DFT results

HSE06 predicts that Si at the C position (next to 3 Ta and 3 Zr) in Zr₂Ta₂WC₅ (space group C2/m, no. 12) (site fraction 1/15) has a substitution energy of 3.48 eV.
PBEsol gives Hg at the Ga position (9-fold site) in LaPt₆Ga₄ (space group P-6m2, no. 187) (site fraction 1/12) a substitution energy of 2.45 eV.
PET-OMat-S (machine-learned potential) predicts that Pb at the Al position (site 2 of 2) in Ga₃AlAs₄ (space group R3m, no. 160) (site fraction 1/6) has a substitution energy of 1.76 eV.
r²SCAN+rVV10 predicts that Li at the Zn position (site 1 of 3) in MgZnSSe (space group Cm, no. 8) (site fraction 1/9) has a substitution energy of 0.55 eV.
PBEsol predicts that Cr at the Mo position (next to 2 Mo and 6 V) in V₃Mo₄ (space group R-3, no. 148) (site fraction 1/16) has a substitution energy of 0.27 eV.
SevenNet-0 (machine-learned potential) gives Gd at the Y position in YTaN₂ (space group P6₃/mmc, no. 194) (site fraction 1/8) a substitution energy of 0.17 eV.
MACE-MPA-0+D3(BJ) (machine-learned potential) gives As at the Se position in TiPt₂S₅Se (space group P3m1, no. 156) (site fraction 1/4) a substitution energy of 1.49 eV.
r²SCAN+rVV10 predicts that Si at the O position (site 1 of 2) in BaNi₄O₈ (space group R-3m, no. 166) (site fraction 1/16) (remark: doubtful: it includes the strain energy of another functional's geometry) has a substitution energy of -3.09 eV.
PET-OMat-S (machine-learned potential) gives Zn substituting for Ge (site 1 of 2) in Ti2Ge (space group P31m) (1 in 9) a substitution energy of 1.81 eV.
PET-MAD-S 1.6 (machine-learned potential) gives Al at the Cd position (site 2 of 2) in Mg₂Cd₃S₅ (space group R-3m, no. 166) (site fraction 1/9) a substitution energy of -0.92 eV.
HSE06 gives In at the Cd position (site 2 of 5) in Cd₇ZnS₈ (space group Amm2, no. 38) (site fraction 1/14) (remark: doubtful: it includes the strain energy of another functional's geometry) a substitution energy of 1.19 eV.
SevenNet-0 (machine-learned potential) gives P at the N position (site 2 of 2) in Hf₂Ti₃N₄ (space group P-3m1, no. 164) (site fraction 1/16) a substitution energy of 2.61 eV.
r2SCAN gives Hg at the Ga position in Sc₃NiGa₂Al₃ (space group P31m, no. 157) (site fraction 1/6) a substitution energy of 0.82 eV.
LDA predicts that Ta at the Hf position (site 1 of 3) in Hf₃SnO₈ (space group P2, no. 3) (site fraction 1/6) (remark: doubtful: it includes the strain energy of another functional's geometry) has a substitution energy of 3.01 eV.
PBEsol gives Pd at the Cu position (site 1 of 3) in AgCu₃Al₆ (space group P3m1, no. 156) (site fraction 1/12) (remark: doubtful) a substitution energy of -1.76 eV.
LDA predicts that S substituting for Se in 1T-VSe2 (space group P-3m1) (1 in 18) (remark: doubtful: it includes the strain energy of another functional's geometry) has a substitution energy of -0.51 eV.